Within DFT (r2SCAN), Ge2 H6 Na1 Rb1 (space group Pm) is found to have a hole mass (harmonic mean over directions) of 1.069 m_e.
Within DFT (PBEsol), Br1 Cl3 Li2 Zn1 (space group Cm) (remark: doubtful) is found to have a hole mass (harmonic mean over directions) of 1.877 m_e.
Within DFT (PBEsol), zirconium orthogermanate (ZrGeO4) (space group I-4m2) (remark: doubtful) is found to have a hole mass (harmonic mean over directions) of 5.274 m_e.
Within DFT (r2SCAN), Be2 Cd1 Te4 Zn1 (space group Pc) is found to have a hole mass (harmonic mean over directions) of 0.346 m_e.
magnesium tungsten oxide (MgWO4) (space group I4_1/a) was studied in DFT (r2SCAN) (remark: doubtful), where its hole mass (harmonic mean over directions) equals 1.850 m_e.
Cs1 Ga2 Li1 S4 (space group I-4) was studied in GAM (remark: doubtful), where its hole mass (harmonic mean over directions) equals 1.929 m_e.
Within DFT (PBEsol), Mg4Pb2Se5S (space group C2/m) is found to have a hole mass (harmonic mean over directions) of 0.322 m_e, a shear modulus (Hill average) of 34.58 GPa, a Young's modulus (Hill average) of 87.42 GPa, a highest zone-centre vibration of the computed cell of 301.8 cm⁻¹, an energy of mixing from Mg2PbS3 and Mg2PbSe3 in the P-3m1 structure of 2.689 meV/atom and a Poisson's ratio (Hill average) of 0.264.
Al1 As2 B1 (space group P-4m2) was studied in DFT (r2SCAN), where its hole mass (harmonic mean over directions) equals 0.232 m_e.
Al1 Cs3 H3 Sb3 Sc2 (space group R3) was studied in DFT (PBEsol) (remark: doubtful), where its hole mass (harmonic mean over directions) equals 1.577 m_e.
Within TASK, Al6P4AsSb (space group P3m1) is found to have a hole mass (harmonic mean over directions) of 0.299 m_e.
Within WC, Mg1 O2 Zn1 (space group R3m) (-1% biaxial strain in the (0001) plane) (remark: doubtful) is found to have a hole mass (harmonic mean over directions) of 0.746 m_e.
Within vdW-DF-cx, calcium hexafluoroplumbate(IV) (CaPbF6) (space group R-3) (remark: doubtful) is found to have a hole mass (harmonic mean over directions) of 8.780 m_e.
Li4NI (space group R-3m) was studied in DFT (PBEsol) (remark: doubtful), where its hole mass (harmonic mean over directions) equals 0.882 m_e.
Within DFT (LDA), Al1 In2 P1 Sb2 (space group I-4m2) (remark: doubtful: the gap is so narrow that the bands may be inverted) is found to have a hole mass (harmonic mean over directions) of 0.067 m_e.
Li2 Mg1 Rb2 Se4 Zn1 (space group C222) was studied in optB86b-vdW (remark: doubtful), where its hole mass (harmonic mean over directions) equals 1.089 m_e.
Cd2 Mg1 S1 Se1 Te1 (space group Cm) was studied in DFT (LDA), where its hole mass (harmonic mean over directions) equals 0.256 m_e.
Br1 Cl2 H1 K4 (space group P2/m) was studied in vdW-DF-cx (remark: doubtful), where its hole mass (harmonic mean over directions) equals 4.667 m_e.
Within DFT (PBEsol), Au1 Rb1 S1 Se1 (space group Pmc2_1) is found to have a hole mass (harmonic mean over directions) of 4.137 m_e, a shear modulus (Hill average) of 12.09 GPa, a Young's modulus (Hill average) of 31.10 GPa, a highest zone-centre vibration of the computed cell of 314.1 cm⁻¹, an energy of mixing from RbAuS2 and RbAuSe2 in the P4/mbm structure of 2.781 meV/atom and a Poisson's ratio (Hill average) of 0.286.
Br1 Cl3 I4 Se4 (space group P1) was studied in HSE06+D3(BJ), where its hole mass (harmonic mean over directions) equals 0.788 m_e, its shear modulus (Hill average) equals 4.41 GPa, its Young's modulus (Hill average) equals 11.57 GPa, its highest zone-centre vibration of the computed cell equals 384.6 cm⁻¹, its energy of mixing from SeICl and SeIBr in the P1 structure equals 0.179 meV/atom and its Poisson's ratio (Hill average) equals 0.312.
Within DFT (r2SCAN), SrGa2S4 (space group I422) is found to have a hole mass (harmonic mean over directions) of 0.867 m_e.
Cu1 Rb1 S1 (space group I4/mmm) was studied in DFT (LDA), where its hole mass (harmonic mean over directions) equals 1.395 m_e.
Within MGGAC, CsKPdH2 (space group I4mm) is found to have a hole mass (harmonic mean over directions) of 1.536 m_e.
Within DFT (r2SCAN), C1 P2 Rb2 (space group C2/m) (remark: doubtful) is found to have a hole mass (harmonic mean over directions) of 1.758 m_e.
Cs1 F10 Rb3 Sb2 (space group Amm2) was studied in DFT (r2SCAN) (remark: doubtful), where its hole mass (harmonic mean over directions) equals 6.209 m_e.
Within r2SCAN+rVV10, Bi3 Sc1 Se3 Te3 (space group R3m) is found to have a hole mass (harmonic mean over directions) of 0.871 m_e.
Al1 Ga1 O2 S2 Zn1 (space group C2) was studied in MS-PBEl, where its hole mass (harmonic mean over directions) equals 0.726 m_e.
As1 Sb1 Sn1 Zn1 (space group I2_12_12_1) was studied in hybrid DFT (HSE06) (remark: doubtful: the gap is so narrow that the bands may be inverted), where its hole mass (harmonic mean over directions) equals 0.054 m_e.
Within PBEsol+D3, Cl6 Cs1 Pb2 Rb1 (space group Pmn2_1) is found to have a hole mass (harmonic mean over directions) of 1.737 m_e.
Within DFT (PBEsol), Ba1 O8 P2 Ti1 (space group P-3m1) (remark: doubtful) is found to have a hole mass (harmonic mean over directions) of 2.835 m_e.
Within DFT (PBEsol), Ca1 Ga1 O5 Ta1 (space group C2/c) is found to have a hole mass (harmonic mean over directions) of 2.258 m_e and a highest zone-centre vibration of the computed cell of 892.2 cm⁻¹.
Br4 K2 Pb1 (space group C2/m) was studied in rev-vdW-DF2 (remark: doubtful: it relaxed to a cell whose proportions differ from the given one's by over 8%), where its hole mass (harmonic mean over directions) equals 1.425 m_e, its shear modulus (Hill average) equals 6.52 GPa, its Young's modulus (Hill average) equals 16.79 GPa, its Poisson's ratio (Hill average) equals 0.288 and its longitudinal speed of sound in a polycrystal equals 2.329 km/s.
Ca1 Nb1 O6 Sb1 (space group Cm) was studied in DFT (PBEsol) (remark: doubtful), where its hole mass (harmonic mean over directions) equals 2.141 m_e.